Simulation summary

According to r²SCAN+U+rVV10, Rb3HgMn2Br9 (P-3m1, no. 164) has an unsigned on-site spin magnetic moment (Mn, w/ SOC) of 4.50 Bohr magnetons.

At the r²SCAN+U level, PaHfMoO6 (P-31c, no. 163) shows an unsigned on-site spin magnetic moment (Mo, w/ SOC) of 1.86 Bohr magnetons.

According to r2SCAN, Sc4Pt (I4/m, no. 87) has an unsigned on-site spin magnetic moment (Sc, w/ SOC) of 0.20 Bohr magnetons.

According to r²SCAN+U, K4SrNp3O12 (Im-3m) has an unsigned on-site spin magnetic moment (Np, w/ SOC) of 0.90 Bohr magnetons.

According to r²SCAN+rVV10, Mn2Te2Se (R-3m, no. 166) has an unsigned on-site spin magnetic moment (Mn, w/ SOC) of 4.09 Bohr magnetons, an unsigned on-site spin magnetic moment (Te, w/ SOC) of 0.18 Bohr magnetons and a net μ_spin (SOC) of 8.04 μB per formula unit.

At the r2SCAN level, NpGe3 (Pm-3m) shows an unsigned on-site spin magnetic moment (Np, w/ SOC) of 3.14 Bohr magnetons.

At the r²SCAN+rVV10 level, KCeTeBr2 (Cmcm) shows an unsigned on-site spin magnetic moment (Ce, w/ SOC) of 1.01 Bohr magnetons.

At the r2SCAN level, GdHPo (P-6m2) shows an unsigned on-site spin magnetic moment (Gd, w/ SOC) of 6.89 Bohr magnetons.

According to r²SCAN+rVV10, CsCeMnTe3 (Cmcm, no. 63) has an unsigned on-site spin magnetic moment (Ce, w/ SOC) of 1.03 Bohr magnetons and an unsigned on-site spin magnetic moment (Mn, w/ SOC) of 4.30 Bohr magnetons.

At the r²SCAN+rVV10 level, plutonium tribromide (C2/m, no. 12) shows an unsigned on-site spin magnetic moment (Pu, w/ SOC) of 4.64 Bohr magnetons and a net μ_spin (SOC) of 4.85 μB per formula unit.

According to r2SCAN, UMoC2 (Pnma) has an unsigned on-site spin magnetic moment (U, w/ SOC) of 0.75 Bohr magnetons.

At the r²SCAN+U level, Ni2ScSbO6 (R3, no. 146) shows an unsigned on-site spin magnetic moment (Ni, w/ SOC) of 1.68 Bohr magnetons.

According to r2SCAN, HfMn4Al (F-43m, no. 216) has an unsigned on-site spin magnetic moment (Mn, w/ SOC) of 2.66 Bohr magnetons.

At the r2SCAN level, Pt2MnAl (P4/mmm) shows an unsigned on-site spin magnetic moment (Mn, w/ SOC) of 3.96 Bohr magnetons.

According to r2SCAN, FePt4 (C2, no. 5) has an unsigned on-site spin magnetic moment (Fe, w/ SOC) of 3.49 Bohr magnetons, an unsigned on-site spin magnetic moment (Pt, w/ SOC) of 0.34 Bohr magnetons and a net μ_spin (SOC) of 4.70 μB per formula unit.

At the r2SCAN level, Ti3AuO (Pm-3m, no. 221) shows an unsigned on-site spin magnetic moment (Ti, w/ SOC) of 0.40 Bohr magnetons and a net μ_spin (SOC) of 1.90 μB per formula unit.

At the r2SCAN level, K2TlNpF8 (I-4m2, no. 119) shows an unsigned on-site spin magnetic moment (Np, w/ SOC) of 1.71 Bohr magnetons and a net μ_spin (SOC) of 1.88 μB per formula unit.

According to r2SCAN, AmRe3O12 (P6_3/m, no. 176) has an unsigned on-site spin magnetic moment (Am, w/ SOC) of 5.28 Bohr magnetons.

At the r²SCAN+U level, trirutile iron tellurate shows an unsigned on-site spin magnetic moment (Fe, w/ SOC) of 4.02 Bohr magnetons.

According to r2SCAN, LiScPu2O8 (Cmmm, no. 65) has an unsigned on-site spin magnetic moment (Pu, w/ SOC) of 1.79 Bohr magnetons.

At the r2SCAN level, Bi2PuO4Te (P4/mmm, no. 123) shows an unsigned on-site spin magnetic moment (Pu, w/ SOC) of 3.62 Bohr magnetons and a net μ_spin (SOC) of 3.96 μB per formula unit.

At the r²SCAN+U level, CuPtF6 (Cc, no. 9) shows an unsigned on-site spin magnetic moment (Cu, w/ SOC) of 0.81 Bohr magnetons and a net μ_spin (SOC) of 0.99 μB per formula unit.

According to r²SCAN+rVV10, BiCrSe2 (P2_1/m, no. 11) has an unsigned on-site spin magnetic moment (Cr, w/ SOC) of 2.81 Bohr magnetons.

According to r²SCAN+U, NaBaUCl6 (P-31c) has an unsigned on-site spin magnetic moment (U, w/ SOC) of 2.62 Bohr magnetons and a net μ_spin (SOC) of 2.90 μB per formula unit.